Simulation summary

Ir/Cu(100) (single adatom, 1.5% biaxial compression); r²SCAN+rVV10; energy change for site exchange with a surface atom -1.195 eV
a single W adatom on one layer of pseudomorphic Pd on Mo(110); r²SCAN+rVV10 (remark: the adatom is metastable, as it's lower once it enters or rearranges the surface; the added element's arrangement is assumed); energy change for site exchange with a surface atom -2.542 eV
Cu monomer on a monolayer of Au strained pseudomorphically to W(110); r²SCAN+rVV10 (remark: the added element's arrangement is assumed); energy change for site exchange with a surface atom -0.525 eV
Ru monomer on Ta(110) with a quarter of the first-layer atoms replaced by Ir; r²SCAN+rVV10 (remark: the added element's arrangement is assumed); energy change for site exchange with a surface atom 0.257 eV